Computed values

Mn2PI in #166 was studied in PBE (remark: not the ground state), where its density of states N(E) averaged over approximately E_F ± 0.2 eV equals 0.661 states/eV per atom, its average v_F equals 2.562 10⁵ m/s, its spin polarization near E_F equals -25.74 % and its maximum local spin moment equals 2.504 μB. cubic SrNbO3 was studied in PBE (remark: doubtful), where its density of states N(E) averaged over approximately E_F ± 0.2 eV equals 0.238 states/eV per atom. ReWS2Se2 in P-6m2 was studied in LDA, where its density of states N(E) averaged over approximately E_F ± 0.2 eV equals 0.536 states/eV per atom and its maximum local spin moment equals 0.000 μB. Within r²SCAN, MoCu in #166 is found to have a density of states N(E) averaged over approximately E_F ± 0.2 eV of 0.690 states/eV per atom and an average v_F of 6.113 10⁵ m/s. elpasolite Rb2KVF6 (uniaxial strain ∥ [111]: -1.2%) was studied in WC, where its density of states N(E) averaged over approximately E_F ± 0.2 eV equals 0.755 states/eV per atom, its spin polarization near E_F equals 100 % and its maximum local spin moment equals 1.493 μB. HfGeSi in #43 (under 1.5 GPa pressure) was studied in optB88-vdW, where its density of states N(E) averaged over approximately E_F ± 0.2 eV equals 0.337 states/eV per atom. Within LDA, CoS in #129 (at the lattice parameters of FeS) is found to have a density of states N(E) averaged over approximately E_F ± 0.2 eV of 0.948 states/eV per atom, an average v_F of 2.650 10⁵ m/s, a spin polarization near E_F of 32.32 % and a maximum local spin moment of 0.276 μB. Sr2CuCl4I2 in I4/mmm was studied in r2SCAN+SOC, where its density of states N(E) averaged over approximately E_F ± 0.2 eV equals 0.480 states/eV per atom.